Simulation summary

crystal; space group; case; theory; remark; result
InRhO3; Pnma; (001) surface, 10.5 Å film; HSE06; -; E_surf 1.57 J/m²
IrCo2Ni; P-6m2; (11-20) surface plane, 6.5 Å slab; PBEsol; -; net magnetic moment μ 1.17 Bohr magnetons per atom
In3GaTe2Se2; Pm; ultrathin sheet, 2L; HSE12; -; calculated energy gap 1.75 eV
ZrCoSi; P21/m; (010) surface plane, 5.7 Å slab; LDA; -; calculated energy gap 0.00 eV
tetra-auricupride (AuCu); -; Cr_{Cu}, site fraction 1/16; r2SCAN; -; "lattice constant a 2.850 Å; unit-cell edge length c 3.609 Å; average distance from the impurity site to the 12 nearest atoms 2.776 Å; relative change in mean atomic volume 0.916 %"
Cd3Hg2S4Se; F222; Al_{Cd} (site 2 of 2), site fraction 1/9; r2SCAN; -; "lattice constant a 5.933 Å; b lattice parameter 5.940 Å; unit-cell edge length c 29.70 Å; average distance from the impurity site to the 4 nearest atoms 2.286 Å; relative change in mean atomic volume -0.538 %"
In4GaP4Sb; Imm2; (010) surface plane, 4.2 Å slab; HSE06; doubtful: it includes the strain energy of another functional's geometry; E_surf 0.48 J/m²
Ru2PtNiAl4; R-3m; -; MS-B86bl; doubtful: it includes the strain energy of another functional's geometry; formation energy per atom -0.85 eV/atom